Q: What does AMSET without the carriers' screening of phonons (r²SCAN's bands fitted to HSE06's, without spin-orbit coupling) give for Bi$_{2}$SeS$_{2}$ [Pnma, #62] (temperature: 600, bands: hse06, carriers: electrons, doping: 19)?
A: The Seebeck coefficient with 10¹⁹ electrons per cm³ at 600 K by AMSET is -290 μV/K, the peak power factor with electrons at 600 K by AMSET is 6.0 μW/(cm K²), the peak power factor with electrons at 600 K by AMSET along the best axis is 11.5 μW/(cm K²), the ratio of the best axis's peak power factor with electrons at 600 K by AMSET to the worst axis's at that doping is 4.8 and the peak figure of merit with electrons at 600 K for an assumed lattice is 0.26.